Calculated properties

Calculations on cubic Li2NaSb in Fm-3m, No. 225 with PBE+D4 yield a frequency of the lowest Γ-point optical mode (negative values denote imaginary frequencies) of 144.6 cm-1. With PBE, we obtain for hexagonal MoWN2Br2 in P-6m2, No. 187 a lattice constant a of 3.066 Å, a c-axis lattice parameter of 11.23 Å, a density of 8.492 g/cm3 and a mean distance to the closest neighbouring atom of 2.370 Å. With PET-MAD-S 1.6 (machine-learned potential), we obtain for cubic AlAgLi2 in Fm-3m, No. 225 (lattice fixed to that of Li2AgSn) (remark: without LO-TO splitting) a highest Γ-point phonon frequency of 345 cm-1. With PBE, we obtain for monoclinic Co2CdO3 in Cm, No. 8 a spin polarization near E_F of -85.34 % and a maximum site-projected spin moment of 2.556 Bohr magnetons. With PBEsol, we obtain for rhombohedral ZnGaInO4 in R3m, No. 160 (+3% strain along [0001], no Poisson relaxation) a total energy per atom referenced to zero strain of 7.583 meV/atom and a stress along the uniaxial loading direction (positive for tension) of 7.205 GPa. Calculations on rhombohedral BiTlS2 in R-3m, No. 166 ([11-20] axis strained uniaxially by -2.4%) with LDA (remark: without LO-TO splitting) yield a highest Γ-point phonon frequency of 245 cm-1. With PBEsol+SOC, we obtain for rhombohedral Sn3TiS8 in R-3m, No. 166 an average electron effective mass of 0.63 m0. With PBE, we obtain for HfRuN2 in P4/mmm an average DOS within approximately ±0.2 eV of the Fermi level of 0.676 states/eV per atom, a mean Fermi speed of 3.259 10⁵ m/s, a spin polarization near E_F of -31.45 % and a maximum site-projected spin moment of 0.379 Bohr magnetons. With PBEsol, we obtain for rhombohedral Sn2CdMgO6 in R3, No. 146 ((0001) in-plane biaxial strain of +1%, no out-of-plane cell relaxation) an orientationally averaged effective hole mass (harmonic average) of 2.235 m0, a total energy per atom referenced to zero strain of 2.702 meV/atom and an average in-plane normal stress (+ tensile, − compressive) of 3.911 GPa. Calculations on a sheet of SnZnTe2 with HSE06@PBE yield a calculated band-gap energy of 1.72 eV. With PET-OMAD-S (machine-learned potential), we obtain for w-BN in P6_3mc, No. 186 (under biaxial strain of +0.75% in the (0001) plane) a frequency of the lowest Γ-point optical mode (negative values denote imaginary frequencies) of 441.4 cm-1. Calculations on cubic CoMo3 in Pm-3n, No. 223 with PET-OMat-S (machine-learned potential) yield a G_H of 96.95 GPa, a polycrystalline Young's modulus (Hill) of 256.4 GPa, an elastic constant C11 of 423.2 GPa, an elastic constant C12 of 149.5 GPa, an elastic constant C44 of 76.75 GPa and a ν (Hill average) of 0.323. With PBE+D3(BJ), we obtain for orthorhombic VAlAs2I2 in Amm2, No. 38 ([100] axis strained uniaxially by -1.5%) a largest Al–ligand distance in the first coordination shell of 2.550 Å and an average lateral strain of 0.036 %. Calculations on orthorhombic Ca2K3SbO6 in Fddd, No. 70 ([010] axis strained uniaxially by -3.6%) with HSE06@PBE yield a calculated lowest direct band-gap energy E_dir of 4.796 eV. With r2SCAN, we obtain for trigonal Mg2SbCl in P3m1, No. 156 a calculated lowest direct band-gap energy E_dir of 1.365 eV. Calculations on trigonal Zr3Sr2BaO9 in P-3m1, No. 164 (lattice fixed to that of BaSr2Ti3O9) with PBE yield a calculated lowest direct band-gap energy E_dir of 3.500 eV.